Q: What does harmonic transition-state theory on r2SCAN+rVV10//rev-vdW-DF2 give for the reaction Mo(CH2CHCH2)Cp(CO)2* + O* → Mo(CH2CHCH2)(CO)2* + cyclo[CH(O)CHCHCHCH]* on Mo(110) precovered with 4.6 O per nm² (slab cell with a surface area of 1.75 nm²) (remark: the same calculation in rev-vdW-DF2 missed its lab check on clean surfaces' barriers; the barrier may be too low, as DFT didn't follow the whole path; DFT didn't follow the whole path; may be too fast, as any rise to the separated fragments isn't counted)?
A: The log10 of the forward rate constant in s⁻¹ at 200 °C, per site at unit coverages is -28.0, the log10 of the forward rate constant in s⁻¹ at 300 °C, per site at unit coverages is -20.9 and the log10 of the forward rate constant in s⁻¹ at 400 °C, per site at unit coverages is -15.9.

Task: estimate the harmonic transition-state theory on rev-vdW-DF2 result for the reaction Ru(C6H6)(chd)* → Ru(C6H6)* + chd* on Al-terminated RuAl(100) precovered with 1.2 chd per nm² (1.61 nm² cell, chd: 1,3-cyclohexadiene) (remark: this method missed its lab check on clean surfaces' barriers; no saddle, and the path may rise further; may be too fast, as any rise to the separated fragments isn't counted).
Answer: log10 of the forward rate constant in s⁻¹ at 200 °C -21.0, log10 of the forward rate constant in s⁻¹ at 300 °C -15.2, log10 of the forward rate constant in s⁻¹ at 400 °C -11.1 and log10 of the reactive sticking probability at 300 °C, assuming no blocking by the layer -26.0

Q: What does harmonic transition-state theory on optB88-vdW//rev-vdW-DF2 give for the reaction cyclo[C(CH3)CCCHCH(O)]* → cyclo[C(CH2)CCCHCH(O)]* + H* on Ir(100) (remark: the same calculation in rev-vdW-DF2 missed its lab check on barriers)?
A: The log10 of the forward rate constant in s⁻¹ at 200 °C is 5.6, the log10 of the forward rate constant in s⁻¹ at 300 °C is 6.9, the log10 of the forward rate constant in s⁻¹ at 400 °C is 7.8 and the log10 of the backward rate constant in site⁻¹ s⁻¹ at 300 °C and unit coverages is 6.0.

Q: What does harmonic transition-state theory on optB88-vdW//rev-vdW-DF2 give for the elementary step AlH2(ads) + CuI(ads) → AlH2I(ads) + Cu(ads) on η2-CuAl(001) (Al/Cu termination, axes b < c < a) (remark: the same calculation in rev-vdW-DF2 missed its lab check on barriers; the saddle is only one stage's, and another may be higher; DFT didn't follow the whole path)?
A: The log10 of the forward rate constant in s⁻¹ at 200 °C, per site at unit coverages is 7.2, the log10 of the forward rate constant in s⁻¹ at 300 °C, per site at unit coverages is 8.0, the log10 of the forward rate constant in s⁻¹ at 400 °C, per site at unit coverages is 8.7 and the log10 of the backward rate constant in site⁻¹ s⁻¹ at 300 °C and unit coverages is 11.6.

Q: What does harmonic transition-state theory on r2SCAN+rVV10//rev-vdW-DF2 give for CCCO(ads) → C2(ads) + CO(ads) on Rh(100) (remark: the same calculation in rev-vdW-DF2 missed its lab check on barriers)?
A: The log10 of the forward rate constant in s⁻¹ at 200 °C is 7.2, the log10 of the forward rate constant in s⁻¹ at 300 °C is 8.3, the log10 of the forward rate constant in s⁻¹ at 400 °C is 9.1 and the log10 of the backward rate constant in site⁻¹ s⁻¹ at 300 °C and unit coverages is 2.6.

Task: estimate the harmonic transition-state theory on r2SCAN+rVV10//rev-vdW-DF2 result for the reaction Ru(CH2CHCHCH2)(PhEt)* → Ru(PhEt)* + CH2CHCHCH2* on Ru(0001) precovered with 7.5 NH per nm² (1.59 nm² cell, PhEt: ethylbenzene) (remark: the same calculation in rev-vdW-DF2 missed its lab check on clean surfaces' barriers; an adsorbate's ring lies on the surface, and has nearly left its metal; the layer has a lower arrangement that the search missed; the barrier may be far too high, as the path may not begin at the reactant's lowest pose; a lower path may have been missed; only an estimate, as no saddle converged; may be too fast, as any rise to the separated fragments isn't counted).
Answer: log10 of the forward rate constant in s⁻¹ at 200 °C -5.3, log10 of the forward rate constant in s⁻¹ at 300 °C -1.5 and log10 of the forward rate constant in s⁻¹ at 400 °C 1.1

Task: estimate the harmonic transition-state theory on optB88-vdW//rev-vdW-DF2 result for the elementary step CNH2* → CNH* + H* on the Al/Cu-terminated θ-CuAl2(101) surface (remark: the same calculation in rev-vdW-DF2 missed its lab check on barriers).
Answer: log10 of the forward rate constant in s⁻¹ at 200 °C 4.6, log10 of the forward rate constant in s⁻¹ at 300 °C 6.1, log10 of the forward rate constant in s⁻¹ at 400 °C 7.2 and log10 of the backward rate constant in site⁻¹ s⁻¹ at 300 °C and unit coverages 3.5

Task: estimate the harmonic transition-state theory on r2SCAN+rVV10//rev-vdW-DF2 result for the reaction Al(N(CH3)2)3* → Al(N(CH3)2)2* + N(CH3)2* on Al/Ni-terminated NiAl(110) precovered with 12.2 Al per nm² (1.64 nm² cell) (remark: the same calculation in rev-vdW-DF2 missed its lab check on clean surfaces' barriers; may be too fast, as any rise to the separated fragments isn't counted).
Answer: log10 of the forward rate constant in s⁻¹ at 200 °C 4.9, log10 of the forward rate constant in s⁻¹ at 300 °C 6.1, log10 of the forward rate constant in s⁻¹ at 400 °C 7.0 and common logarithm of the reaction probability per molecule striking the surface from the gas at 300 °C 0.0